Within DFT-r2SCAN, vacancy-mediated silicon diffusion on the hafnium sublattice in HfO2 (space group Pca2_1, no. 29) (path: the lowest for long-range travel along one line, charge -4) (remark: a rival form or path lies close; not checked against measurements) is found to have a migration barrier at a hydrostatic volumetric strain of +1.5% of 3.670 eV, a migration barrier Em (ε_biaxial = -2%, (001) plane) of 2.918 eV and a migration barrier Em, uniaxially stressed along [100] to +1% strain of 3.535 eV.